Q: What does HISS give for Ba₂SrMn₂O₈ in #166?
A: The hole mass (harmonic mean over directions) is 3.632 m_e, the shear modulus (Hill average) is 35.44 GPa, the Young's modulus (Hill average) is 93.15 GPa, the elastic constant C11 is 120.7 GPa, the elastic constant C12 is 59.67 GPa and the elastic constant C13 is 57.71 GPa.

Q: What does vdW-DF3-opt1 give for Y2ScInN4 in P4/mmm?
A: The volume is 13.3 Å³/atom.